Relaxed structures from a DFT study of these cases:
- S on Si's site with added H near the interface of SiO2 on Si(001) (model 3)
- S on Si's site near the interface of SiO2 on Si(001) (model 3)

They can include metastable forms and reference structures, such as a clean host or a free molecule. Learned potentials proposed many of the starting structures, and made any amorphous part.

A periodic cell (H7O69SSi132, net moment 1 μB), relaxed in HSE06:
209
Lattice="10.8886 0 0 0 10.8886 0 0.5359 0.1607 30.0152" pbc="T T T"
O 2.801 8.167 0.179
O 8.298 2.688 0.276
Si 4.376 4.104 0.643
Si 1.645 7.078 0.626
Si 3.918 9.29 0.647
Si 1.267 1.255 0.738
Si 7.225 1.546 0.788
Si 7.439 7.356 0.8
Si 9.124 9.084 0.757
Si 9.414 3.755 0.856
Si 2.803 5.395 1.872
Si 8.3 5.492 1.997
Si 0.068 8.181 1.979
Si 5.558 8.183 1.964
Si 2.803 10.886 1.992
Si 5.641 2.745 2.057
Si 8.273 10.822 2.107
Si 10.914 2.592 2.192
Si 4.202 1.358 3.338
Si 1.469 4.062 3.335
Si 4.2 6.738 3.282
Si 6.946 4.126 3.407
Si 9.696 6.766 3.391
Si 1.429 9.533 3.363
Si 6.821 9.54 3.423
Si 9.606 1.237 3.527
Si 2.822 8.118 4.649
Si 2.829 2.707 4.701
Si 0.139 5.404 4.747
Si 5.524 5.427 4.731
Si 8.255 8.137 4.699
Si 8.256 2.7 4.762
Si 0.112 10.812 4.824
Si 5.505 10.901 4.772
Si 1.471 1.344 6.088
Si 6.888 1.353 6.123
Si 9.642 4.044 6.09
Si 4.169 4.064 6.093
Si 1.49 6.783 6.083
Si 6.906 6.774 6.072
Si 4.148 9.482 6.06
Si 9.602 9.461 6.124
Si 10.978 2.68 7.446
Si 8.271 5.406 7.43
Si 5.528 8.123 7.409
Si 2.803 10.845 7.427
Si 5.535 2.717 7.454
Si 2.812 5.419 7.472
Si 10.984 8.106 7.452
Si 8.253 10.852 7.468
Si 4.162 1.334 8.755
Si 9.623 1.333 8.828
Si 1.413 4.049 8.808
Si 6.918 4.061 8.811
Si 9.632 6.74 8.813
Si 4.194 6.784 8.82
Si 6.883 9.45 8.785
Si 1.443 9.49 8.799
Si 2.795 2.683 10.106
Si 5.498 10.828 10.067
Si 8.25 2.693 10.192
Si 5.564 5.414 10.17
Si 10.946 5.382 10.213
Si 2.808 8.142 10.165
Si 8.254 8.084 10.154
Si 10.984 10.844 10.168
Si 6.84 1.257 11.419
Si 4.156 4.037 11.446
Si 1.487 1.324 11.498
Si 1.48 6.735 11.521
Si 9.607 9.459 11.488
Si 4.148 9.561 11.498
Si 9.579 4.039 11.632
Si 6.903 6.754 11.586
Si 5.424 2.564 12.721
Si 10.99 8.106 12.824
Si 5.554 8.237 12.801
Si 8.197 10.816 12.78
Si 11.061 2.688 12.853
Si 2.906 5.415 12.875
Si 2.825 10.903 12.93
Si 8.33 5.519 13.048
H 6.362 3.446 13.435
Si 9.607 1.283 14.02
Si 1.435 9.446 14.135
Si 1.563 4.041 14.221
Si 4.249 6.917 14.169
Si 6.883 9.52 14.244
Si 4.191 1.375 14.329
Si 9.722 6.855 14.347
S 7.422 4.696 14.95
Si 10.884 10.767 15.372
Si 8.546 2.646 15.54
Si 2.827 8.195 15.513
Si 11.131 5.402 15.579
Si 8.267 8.22 15.642
Si 5.604 10.929 15.643
Si 3.096 2.976 15.705
Si 5.747 6.004 15.72
O 1.06 0.907 16.072
Si 10.212 3.653 16.812
Si 4.258 4.656 16.817
Si 7.296 1.19 16.892
Si 1.814 6.573 16.873
Si 4.02 9.67 16.862
Si 9.405 9.791 16.886
Si 0.909 2.017 17.24
O 2.447 2.558 17.204
Si 6.921 7.273 17.334
O 3.033 5.604 17.385
O 8.342 10.927 17.428
H 3.087 10.609 17.541
O 5.051 4.035 18.09
O 6.788 2.052 18.179
H 9.737 4.034 18.154
O 1.083 7.208 18.183
O 10.015 9.012 18.195
Si 5.377 8.648 18.419
O 0.389 1.236 18.562
Si 6.334 3.446 18.855
O 7.566 4.509 18.886
O 9.566 6.477 18.948
Si 10.635 7.704 18.93
Si 7.993 6.067 19.142
O 5.95 9.938 19.264
O 4.769 7.617 19.555
Si 10.953 1.274 20.141
O 5.853 3.152 20.353
O 11.063 8.171 20.418
O 9.361 1.224 20.506
O 0.686 2.649 20.681
O 7.743 6.333 20.737
O 4.641 0.845 20.802
Si 5.646 10.478 20.76
O 0.714 10.81 20.767
O 3.269 3.042 20.991
Si 4.719 2.404 21.22
Si 4.587 7.734 21.164
O 1.602 5.019 21.421
Si 10.931 9.466 21.375
O 7.046 10.974 21.368
O 3.069 7.311 21.518
Si 8.611 0.291 21.613
Si 1.799 3.4 21.566
O 4.95 9.262 21.583
O 9.346 9.739 21.592
O 5.553 6.743 21.986
Si 7.036 6.145 22.185
Si 2.351 6.119 22.339
O 6.981 4.593 22.659
O 5.209 2.58 22.751
O 0.749 9.186 22.788
O 8.769 0.955 23.07
O 1.558 2.861 23.064
O 3.484 5.281 23.134
O 1.363 6.739 23.446
O 7.761 6.981 23.368
Si 6.204 3.525 23.605
H 1.99 3.28 23.812
Si 0.674 8.098 23.971
O 10.048 7.751 24.326
O 7.206 2.564 24.425
Si 8.085 1.208 24.502
O 5.329 4.357 24.684
Si 3.915 5.123 24.671
Si 8.598 7.23 24.728
O 7.172 10.81 24.928
O 2.729 4.216 25.32
O 1.393 8.681 25.273
O 4.042 6.567 25.361
O 9.298 1.438 25.542
O 8.716 5.828 25.545
O 7.951 8.382 25.673
O 5.435 8.817 25.74
Si 6.872 9.562 25.928
H 2.85 10.636 25.935
O 0.743 2.681 26.164
Si 4.537 7.657 26.448
Si 2.153 9.459 26.463
Si 2.017 3.562 26.615
Si 10.143 2.229 26.655
O 9.35 3.608 26.997
Si 8.958 5.185 27.011
O 3.244 8.403 27.074
O 3.106 2.617 27.333
O 5.287 4.136 27.44
O 6.901 10.185 27.429
O 1.6 4.76 27.603
O 5.386 6.821 27.557
O 1.081 9.948 27.575
O 10.167 6.016 27.726
O 5.34 1.431 27.777
O 7.588 5.351 27.844
O 10.342 1.176 27.879
Si 4.547 2.813 28.029
Si 6.008 5.431 28.119
Si 6.129 0.215 28.512
Si 0.559 5.505 28.582
Si 11.002 10.754 28.587
O 9.898 9.729 29.198
O 1.37 6.691 29.316
O 5.091 10.167 29.331
H 7.689 7.268 29.385
O 7.194 0.909 29.499
O 4.369 3.121 29.608
O 10.887 4.433 29.643
O 5.748 5.34 29.722
H 2.357 2.346 29.769
O 0.924 0.327 29.901

A periodic cell (H7O69SSi132, net moment 1 μB), relaxed in HSE06:
209
Lattice="10.8886 0 0 0 10.8886 0 0.5359 0.1607 30.0152" pbc="T T T"
O 2.826 8.159 0.169
O 8.327 2.681 0.263
Si 4.397 4.106 0.643
Si 1.668 7.074 0.618
Si 3.941 9.284 0.637
Si 1.291 1.246 0.727
Si 9.144 9.078 0.743
Si 7.25 1.545 0.778
Si 9.445 3.747 0.839
Si 7.463 7.349 0.78
Si 2.825 5.392 1.867
Si 5.585 8.175 1.947
Si 5.67 2.744 2.046
Si 8.33 5.485 1.971
Si 0.09 8.177 1.964
Si 2.829 10.879 1.977
Si 8.298 10.815 2.093
Si 0.056 2.588 2.178
Si 4.232 1.349 3.319
Si 1.498 4.053 3.324
Si 4.232 6.731 3.268
Si 1.458 9.523 3.345
Si 6.987 4.121 3.387
Si 9.722 6.753 3.37
Si 6.848 9.529 3.406
Si 9.639 1.227 3.508
Si 2.852 8.11 4.63
Si 2.862 2.694 4.682
Si 8.292 2.692 4.741
Si 0.164 5.393 4.728
Si 5.564 5.418 4.708
Si 8.283 8.122 4.677
Si 0.145 10.801 4.804
Si 5.532 10.89 4.752
Si 4.175 9.474 6.043
Si 1.509 1.325 6.069
Si 6.922 1.343 6.093
Si 4.215 4.047 6.061
Si 9.68 4.026 6.075
Si 1.52 6.769 6.055
Si 6.937 6.763 6.057
Si 9.636 9.443 6.094
Si 0.135 2.659 7.427
Si 5.567 2.696 7.431
Si 2.858 5.403 7.422
Si 8.307 5.392 7.409
Si 0.133 8.096 7.425
Si 5.553 8.114 7.39
Si 2.835 10.83 7.42
Si 8.285 10.836 7.426
Si 4.204 1.313 8.748
Si 6.915 9.449 8.749
Si 9.665 1.291 8.79
Si 1.496 4.021 8.762
Si 6.948 4.042 8.78
Si 9.679 6.725 8.78
Si 4.203 6.775 8.789
Si 1.474 9.471 8.79
Si 2.852 2.661 10.112
Si 8.303 2.662 10.13
Si 5.579 5.408 10.116
Si 11.048 5.368 10.135
Si 8.289 8.083 10.097
Si 5.534 10.805 10.066
Si 2.827 8.123 10.168
Si 11.013 10.814 10.165
Si 6.905 1.238 11.392
Si 4.207 4.049 11.449
Si 1.523 1.297 11.49
Si 9.698 4.008 11.487
Si 1.507 6.705 11.534
Si 6.927 6.757 11.494
Si 9.626 9.417 11.479
Si 4.187 9.524 11.501
Si 5.543 2.608 12.69
Si 11.084 2.663 12.834
Si 8.265 5.325 12.802
Si 10.912 7.985 12.845
Si 5.59 8.186 12.806
Si 8.23 10.786 12.777
Si 2.949 5.401 12.91
Si 2.849 10.866 12.929
S 6.968 3.825 13.824
Si 9.642 1.244 14.021
Si 1.409 9.362 14.139
Si 1.563 4.027 14.223
Si 4.311 6.882 14.228
Si 6.891 9.504 14.24
Si 4.247 1.406 14.308
Si 9.548 6.662 14.34
Si 10.891 10.722 15.381
Si 8.532 2.571 15.525
Si 2.826 8.145 15.531
H 6.854 5.316 15.569
Si 11.086 5.356 15.584
Si 5.604 10.917 15.642
Si 3.114 2.989 15.708
Si 8.233 8.172 15.65
Si 5.673 6.091 15.982
O 1.066 0.859 16.081
Si 10.176 3.599 16.806
Si 7.305 1.157 16.902
Si 4.196 4.655 16.935
Si 1.761 6.54 16.897
Si 3.995 9.673 16.853
Si 9.392 9.747 16.885
Si 0.907 1.989 17.23
O 2.45 2.522 17.185
O 8.301 10.848 17.439
O 2.899 5.516 17.475
Si 6.908 7.396 17.461
H 3.055 10.629 17.491
H 9.686 3.981 18.144
O 6.813 2.058 18.171
O 4.975 3.96 18.18
O 1.051 7.22 18.19
O 9.981 8.992 18.212
Si 5.346 8.743 18.479
O 0.394 1.227 18.565
Si 6.322 3.424 18.879
O 7.506 4.543 18.887
O 9.555 6.45 18.962
Si 10.607 7.693 18.952
Si 7.972 6.085 19.175
O 5.853 10.052 19.32
O 4.742 7.689 19.596
Si 10.963 1.278 20.145
O 5.901 3.091 20.391
O 11.031 8.169 20.437
O 9.372 1.244 20.517
O 0.716 2.651 20.672
O 7.762 6.339 20.775
Si 5.62 10.518 20.848
O 0.712 10.809 20.771
O 4.592 0.859 20.952
O 3.297 3.105 20.993
Si 4.588 7.758 21.21
Si 4.723 2.435 21.276
O 7.044 0.124 21.4
O 1.597 5.037 21.44
Si 10.92 9.473 21.387
Si 8.614 0.323 21.63
Si 1.813 3.418 21.564
O 3.07 7.334 21.561
O 9.339 9.765 21.616
O 4.978 9.269 21.664
O 5.556 6.739 21.996
Si 7.044 6.16 22.214
Si 2.351 6.13 22.363
O 7.01 4.609 22.692
O 5.192 2.646 22.806
O 0.75 9.189 22.793
O 8.778 0.997 23.082
O 1.578 2.856 23.055
O 3.49 5.293 23.15
O 7.759 7.01 23.391
O 1.361 6.742 23.472
Si 6.22 3.562 23.647
H 2.019 3.264 23.804
Si 0.681 8.11 23.984
O 10.056 7.772 24.346
Si 8.09 1.224 24.516
O 7.207 2.58 24.462
O 5.362 4.421 24.718
Si 3.923 5.142 24.686
Si 8.608 7.246 24.746
O 7.181 10.817 24.922
O 2.756 4.202 25.319
O 1.412 8.701 25.276
O 4.015 6.588 25.378
O 9.301 1.439 25.56
O 8.731 5.838 25.551
O 7.963 8.393 25.696
O 5.446 8.822 25.736
Si 6.88 9.572 25.926
H 2.867 10.659 25.931
O 0.753 2.681 26.161
Si 4.542 7.673 26.455
Si 2.172 9.483 26.463
Si 2.027 3.563 26.611
Si 10.155 2.236 26.663
O 9.367 3.618 27
Si 8.968 5.192 27.016
O 3.262 8.434 27.087
O 3.107 2.62 27.347
O 5.285 4.142 27.444
O 6.911 10.199 27.423
O 1.607 4.777 27.576
O 5.394 6.829 27.556
O 1.098 9.971 27.572
O 10.17 6.025 27.74
O 5.347 1.439 27.777
O 7.592 5.351 27.839
O 10.357 1.191 27.893
Si 4.551 2.818 28.034
Si 6.013 5.437 28.116
Si 6.139 0.224 28.508
Si 0.575 5.507 28.573
Si 11.013 10.761 28.588
O 9.91 9.725 29.183
O 1.392 6.688 29.309
O 5.107 10.168 29.323
H 7.712 7.267 29.365
O 7.208 0.914 29.491
O 4.381 3.122 29.614
O 10.922 4.419 29.627
H 2.374 2.319 29.74
O 5.761 5.345 29.721
O 0.927 0.316 29.914

A periodic cell (H7O69SSi132, charge -1), relaxed in HSE06:
209
Lattice="10.8886 0 0 0 10.8886 0 0.5359 0.1607 30.0152" pbc="T T T"
O 2.801 8.166 0.181
O 8.298 2.687 0.279
Si 1.646 7.077 0.637
Si 1.27 1.256 0.747
Si 4.378 4.106 0.653
Si 3.918 9.289 0.656
Si 7.225 1.546 0.797
Si 7.441 7.356 0.808
Si 9.126 9.086 0.765
Si 9.414 3.753 0.864
Si 2.803 5.394 1.882
Si 8.301 5.491 2.006
Si 0.069 8.18 1.988
Si 5.559 8.182 1.973
Si 2.803 10.884 2.001
Si 5.641 2.745 2.066
Si 8.272 10.82 2.115
Si 10.913 2.589 2.2
Si 4.202 1.357 3.349
Si 1.469 4.059 3.345
Si 4.201 6.737 3.293
Si 6.948 4.125 3.418
Si 9.696 6.764 3.402
Si 1.43 9.53 3.375
Si 6.822 9.538 3.433
Si 9.606 1.234 3.538
Si 2.829 2.704 4.713
Si 5.523 5.425 4.742
Si 2.822 8.115 4.662
Si 8.255 8.134 4.711
Si 8.257 2.696 4.772
Si 0.139 5.401 4.759
Si 0.112 10.808 4.836
Si 5.506 10.899 4.783
Si 1.471 1.34 6.101
Si 6.89 1.35 6.134
Si 9.643 4.038 6.102
Si 4.168 4.062 6.106
Si 1.49 6.778 6.097
Si 6.906 6.769 6.085
Si 4.149 9.48 6.072
Si 9.602 9.456 6.138
Si 8.27 5.399 7.442
Si 5.528 8.119 7.422
Si 2.804 10.841 7.439
Si 5.536 2.715 7.464
Si 10.979 2.676 7.46
Si 2.811 5.414 7.488
Si 10.981 8.098 7.468
Si 8.253 10.849 7.482
Si 4.166 1.332 8.764
Si 9.623 1.329 8.844
Si 1.41 4.044 8.826
Si 6.919 4.055 8.826
Si 9.629 6.727 8.829
Si 4.195 6.779 8.834
Si 6.885 9.444 8.799
Si 1.444 9.484 8.809
Si 2.799 2.678 10.115
Si 5.499 10.826 10.074
Si 8.253 2.689 10.208
Si 5.566 5.412 10.183
Si 10.933 5.364 10.236
Si 2.806 8.137 10.175
Si 8.25 8.069 10.165
Si 10.985 10.836 10.177
Si 6.844 1.249 11.429
Si 1.491 1.317 11.502
Si 4.156 4.035 11.455
Si 1.475 6.726 11.526
Si 9.611 9.441 11.49
Si 4.142 9.566 11.502
Si 6.902 6.746 11.606
Si 9.558 4.033 11.67
Si 5.426 2.556 12.719
Si 10.989 8.095 12.831
Si 5.542 8.235 12.794
Si 8.206 10.796 12.773
Si 11.055 2.667 12.85
Si 2.899 5.414 12.875
Si 2.823 10.899 12.934
Si 8.303 5.511 13.074
H 6.365 3.44 13.43
Si 9.641 1.22 14.012
Si 1.44 9.432 14.139
Si 1.558 4.031 14.213
Si 4.215 6.942 14.162
Si 6.879 9.511 14.236
Si 4.192 1.373 14.328
Si 9.718 6.84 14.348
S 7.35 4.703 14.931
Si 8.556 2.622 15.431
Si 10.899 10.739 15.368
Si 2.823 8.201 15.517
Si 11.125 5.39 15.576
Si 8.267 8.213 15.633
Si 5.624 10.94 15.633
Si 3.106 2.988 15.695
Si 5.731 6.069 15.678
O 1.071 0.885 16.074
Si 7.353 1.203 16.843
Si 10.187 3.613 16.757
Si 4.272 4.693 16.781
Si 4.035 9.678 16.846
Si 1.813 6.566 16.864
Si 9.405 9.784 16.874
Si 0.907 2.021 17.214
O 2.448 2.563 17.188
Si 6.912 7.287 17.329
O 3.026 5.595 17.387
O 8.342 10.909 17.436
H 3.11 10.619 17.534
O 6.825 2.072 18.129
H 9.689 3.99 18.094
O 5.075 4.059 18.051
O 1.087 7.198 18.184
O 10.019 9.008 18.19
Si 5.386 8.661 18.411
O 0.4 1.251 18.557
Si 6.348 3.45 18.811
O 7.573 4.516 18.903
O 9.567 6.473 18.95
Si 10.637 7.699 18.916
Si 7.989 6.08 19.125
O 5.947 9.949 19.277
O 4.769 7.634 19.557
Si 10.947 1.28 20.125
O 5.848 3.133 20.308
O 11.062 8.167 20.411
O 9.355 1.229 20.499
O 0.674 2.65 20.693
O 7.742 6.358 20.729
O 4.625 0.843 20.816
Si 5.64 10.483 20.765
O 0.703 10.815 20.759
O 3.265 3.052 20.972
Si 4.717 2.412 21.19
Si 4.589 7.743 21.16
O 1.597 5.021 21.427
Si 10.92 9.467 21.355
O 7.035 10.99 21.384
O 3.071 7.316 21.523
Si 8.606 0.294 21.601
Si 1.798 3.401 21.557
O 4.951 9.267 21.599
O 9.334 9.739 21.578
O 5.551 6.75 21.992
Si 7.039 6.16 22.171
Si 2.35 6.125 22.336
O 6.99 4.606 22.648
O 5.206 2.605 22.723
O 0.733 9.192 22.777
O 8.779 0.946 23.067
O 1.575 2.858 23.06
O 3.48 5.287 23.138
O 1.361 6.747 23.445
O 7.764 6.987 23.366
Si 6.206 3.536 23.582
H 2.017 3.279 23.8
Si 0.672 8.108 23.961
O 10.051 7.759 24.338
O 7.203 2.565 24.401
Si 8.085 1.212 24.489
O 5.336 4.361 24.674
Si 3.921 5.126 24.669
Si 8.598 7.237 24.726
O 7.172 10.818 24.93
O 2.74 4.22 25.328
O 1.4 8.699 25.258
O 4.049 6.569 25.362
O 9.293 1.45 25.536
O 8.717 5.836 25.548
O 7.948 8.387 25.673
O 5.433 8.824 25.746
Si 6.871 9.569 25.929
H 2.856 10.644 25.947
O 0.744 2.686 26.163
Si 4.537 7.66 26.45
Si 2.152 9.464 26.459
Si 2.018 3.567 26.617
Si 10.143 2.234 26.652
O 9.352 3.614 26.996
Si 8.958 5.191 27.013
O 3.239 8.402 27.07
O 3.104 2.62 27.34
O 5.285 4.137 27.441
O 6.901 10.191 27.431
O 1.596 4.764 27.603
O 5.384 6.823 27.561
O 1.074 9.948 27.568
O 10.165 6.02 27.733
O 5.337 1.432 27.782
O 7.586 5.353 27.842
O 10.34 1.177 27.872
Si 4.546 2.815 28.035
Si 6.005 5.433 28.123
Si 6.127 0.217 28.519
Si 0.557 5.505 28.59
Si 11.003 10.758 28.586
O 9.901 9.734 29.203
O 1.371 6.689 29.323
O 5.091 10.166 29.334
H 7.691 7.269 29.392
O 7.192 0.913 29.502
O 4.372 3.124 29.611
O 10.884 4.429 29.644
O 5.748 5.339 29.725
H 2.363 2.353 29.787
O 0.935 0.337 29.89

A periodic cell (H7O69SSi132, charge -1), relaxed in HSE06:
209
Lattice="10.8886 0 0 0 10.8886 0 0.5359 0.1607 30.0152" pbc="T T T"
O 2.824 8.173 0.168
O 8.324 2.694 0.264
Si 1.67 7.086 0.629
Si 3.937 9.298 0.647
Si 1.297 1.265 0.728
Si 4.412 4.116 0.651
Si 7.252 1.556 0.789
Si 9.442 3.759 0.848
Si 7.47 7.369 0.791
Si 9.154 9.096 0.761
Si 2.835 5.406 1.872
Si 8.339 5.506 1.98
Si 0.1 8.193 1.982
Si 5.588 8.196 1.955
Si 2.83 10.897 1.986
Si 5.682 2.763 2.066
Si 8.304 10.834 2.108
Si 0.056 2.6 2.182
Si 4.235 1.368 3.331
Si 1.502 4.067 3.329
Si 4.237 6.753 3.279
Si 7.002 4.15 3.404
Si 9.728 6.772 3.386
Si 1.464 9.545 3.363
Si 6.85 9.549 3.418
Si 9.642 1.25 3.524
Si 2.862 8.135 4.648
Si 2.868 2.718 4.695
Si 0.176 5.412 4.742
Si 5.577 5.451 4.722
Si 8.287 8.146 4.692
Si 5.539 0.025 4.767
Si 8.31 2.723 4.762
Si 0.153 10.829 4.821
Si 1.517 1.354 6.09
Si 6.925 1.381 6.099
Si 4.229 4.074 6.064
Si 9.704 4.05 6.107
Si 1.533 6.79 6.07
Si 6.944 6.797 6.085
Si 4.185 9.5 6.067
Si 9.636 9.475 6.105
Si 5.576 2.732 7.445
Si 2.887 5.43 7.434
Si 8.31 5.41 7.426
Si 0.132 8.118 7.426
Si 5.565 8.157 7.429
Si 2.848 10.866 7.442
Si 8.288 10.883 7.43
Si 0.171 2.693 7.473
Si 9.656 1.336 8.806
Si 4.214 1.362 8.775
Si 1.559 4.055 8.807
Si 6.949 4.067 8.811
Si 4.232 6.783 8.819
Si 9.677 6.753 8.782
Si 1.475 9.495 8.785
Si 6.917 9.528 8.776
Si 11.047 5.382 10.12
Si 8.263 8.112 10.079
Si 11.008 10.843 10.148
Si 5.54 10.891 10.122
Si 2.927 2.713 10.197
Si 8.315 2.712 10.174
Si 5.623 5.444 10.18
Si 2.835 8.146 10.154
Si 9.627 9.419 11.437
Si 1.509 1.327 11.472
Si 6.921 1.316 11.491
Si 9.645 4.136 11.507
Si 1.501 6.729 11.498
Si 7.014 6.766 11.537
Si 4.173 9.555 11.494
Si 4.333 4.069 11.595
Si 11.035 2.713 12.756
Si 10.899 7.995 12.809
Si 5.569 8.185 12.767
Si 8.208 10.729 12.757
Si 8.145 5.247 12.923
Si 2.922 5.433 12.89
Si 2.759 10.833 12.91
Si 5.542 2.53 12.969
Si 9.618 1.243 13.922
Si 1.319 9.389 14.096
Si 1.525 4.03 14.154
Si 9.539 6.669 14.203
Si 4.177 6.989 14.197
Si 6.845 9.473 14.243
Si 4.09 1.266 14.342
S 6.44 3.192 14.847
H 6.798 5.664 14.897
Si 10.806 10.729 15.347
Si 8.35 2.394 15.438
Si 11.04 5.369 15.486
Si 2.691 8.19 15.526
Si 8.222 8.112 15.592
Si 3.002 2.946 15.662
Si 5.531 10.842 15.665
Si 5.657 6.076 15.758
O 0.983 0.81 16.127
Si 9.983 3.623 16.603
Si 4.234 4.588 16.753
Si 1.743 6.478 16.844
Si 9.351 9.668 16.845
Si 7.265 1.006 16.949
Si 3.935 9.611 16.886
O 2.238 2.639 17.139
Si 0.73 2.027 17.159
O 2.995 5.538 17.319
Si 6.863 7.298 17.365
O 8.272 10.721 17.519
H 3.063 10.603 17.573
O 4.996 3.922 18.035
H 9.524 4.005 17.951
O 10.057 8.901 18.111
O 6.808 1.978 18.19
O 1.056 7.043 18.214
Si 5.322 8.639 18.449
O 11.115 1.356 18.545
Si 6.286 3.373 18.816
O 7.48 4.48 18.89
O 9.508 6.402 18.945
Si 10.605 7.602 18.902
Si 7.921 6.038 19.125
O 5.849 9.949 19.303
O 4.752 7.593 19.599
Si 10.857 1.286 20.124
O 5.789 3.092 20.321
O 11.001 8.121 20.388
O 9.276 1.228 20.525
O 0.621 2.616 20.74
O 7.689 6.326 20.727
O 0.623 10.785 20.666
Si 5.573 10.462 20.806
O 4.557 0.818 20.878
O 3.213 3.035 21.006
Si 4.663 2.392 21.225
Si 4.556 7.709 21.198
Si 10.867 9.441 21.305
O 6.977 10.96 21.413
O 1.538 4.995 21.462
O 3.034 7.283 21.533
Si 8.551 0.266 21.617
Si 1.745 3.375 21.595
O 4.902 9.236 21.636
O 9.284 9.714 21.553
O 5.522 6.727 22.038
Si 7.016 6.137 22.183
Si 2.304 6.102 22.355
O 6.98 4.581 22.649
O 5.171 2.6 22.749
O 0.709 9.189 22.717
O 8.755 0.905 23.082
O 1.534 2.836 23.101
O 3.441 5.268 23.148
O 7.766 6.969 23.359
O 1.323 6.751 23.454
Si 6.19 3.523 23.592
H 1.992 3.257 23.832
Si 0.654 8.138 23.932
O 10.03 7.817 24.328
O 7.188 2.551 24.406
Si 8.074 1.201 24.504
O 5.334 4.372 24.675
Si 3.911 5.121 24.671
Si 8.597 7.242 24.716
O 7.159 10.812 24.948
O 1.403 8.756 25.204
O 2.747 4.199 25.333
O 4.036 6.569 25.355
O 9.289 1.458 25.538
O 8.756 5.841 25.531
O 7.92 8.368 25.673
O 5.413 8.831 25.756
Si 6.859 9.56 25.94
H 2.881 10.658 25.948
O 0.749 2.683 26.18
Si 4.516 7.66 26.446
Si 2.15 9.484 26.434
Si 2.026 3.563 26.63
Si 10.14 2.241 26.655
O 9.354 3.625 26.992
Si 8.971 5.204 27.003
O 3.208 8.397 27.051
O 3.112 2.623 27.36
O 5.293 4.144 27.435
O 6.911 10.182 27.44
O 1.064 9.968 27.532
O 1.612 4.782 27.59
O 5.364 6.828 27.559
O 10.176 6.029 27.731
O 5.359 1.441 27.77
O 7.588 5.381 27.81
O 10.328 1.186 27.877
Si 4.564 2.82 28.037
Si 6.011 5.444 28.111
Si 6.142 0.226 28.517
Si 0.574 5.516 28.581
Si 11.012 10.77 28.575
O 9.922 9.74 29.198
O 1.385 6.698 29.319
O 5.096 10.181 29.325
H 7.724 7.288 29.373
O 7.206 0.921 29.501
O 4.41 3.126 29.616
O 10.912 4.425 29.623
O 5.776 5.348 29.715
H 2.392 2.365 29.771
O 0.966 0.347 29.863
